DFT results

With PBE0-D3(BJ), we obtain for the gas-phase reaction TaF4(OiPr) → TaF3(OiPr) + F an initial-state Ta-F bond length for the ligand that is lost of 1.885 angstrom, an overall Wiberg-Mayer bond order between the leaving ligand and the rest of the complex of 0.76, a relaxed bond force constant k_relaxed for the bond that dissociates of 390 N/m, a Bader charge of the leaving ligand in the reactant of -0.69 e and an electronic dissociation energy to frozen fragments of 666 kJ/mol.